Computed values

compound, case, theory, remark, result
low-density non-crystalline InGaZnO4 (mass density 5.53 g/cm³), "Ga atom (bonded to 4 O at 1.83 to 1.88 Å), defect-free, melt-quenched sample 3", r²SCAN, "such values missed their lab check; a learned potential made the glass; the sign means little, as η is near 1", C_Q(⁷¹Ga) 12.1 MHz; quadrupolar asymmetry parameter ηQ 0.99
amorphous InGaO_x (In/Ga = 1/2), "Ga atom (bonded to 5 O; 2.66 Å from the defect) at interstitial H (charge -1; as a hydroxyl; nearest metals Ga at 2.5 Å, In at 2.6 Å, Ga at 2.7 Å, In at 2.7 Å and In at 3.5 Å)", HSE06 on r²SCAN geometries, "such values missed their lab check; a learned potential made the glass; metals trap two of the electrons, and in HSE06 such forms are almost never as stable as charge +1; includes a lasting rearrangement of the glass", C_Q(⁷¹Ga) 13.2 MHz
amorphous phase of In-Ga-Zn-O with 1:3:2 cation stoichiometry, "Ga atom (bonded to 5 O; 3.75 Å from the defect) at interstitial H (charge -1; as a hydroxyl; nearest metals Ga at 2.5 Å, Zn at 2.5 Å, Ga at 2.6 Å, In at 3.0 Å and Zn at 3.4 Å)", HSE06 on r²SCAN geometries, "such values missed their lab check; a learned potential made the glass; metals trap two of the electrons, and in HSE06 such forms are almost never as stable as charge +1", C_Q(⁷¹Ga) 16.3 MHz
Ga2O3 (amorphous), "Ga atom (bonded to 5 O; 3.51 Å from the defect) at interstitial H (charge -1; as H on metal; nearest metals Ga at 1.6 Å, Ga at 2.1 Å, Ga at 2.8 Å, Ga at 2.8 Å and Ga at 3.5 Å)", LAK on r²SCAN geometries, such values missed their lab check; a learned potential made the glass; usually not the lowest form at this charge, C_Q(⁷¹Ga) 7.0 MHz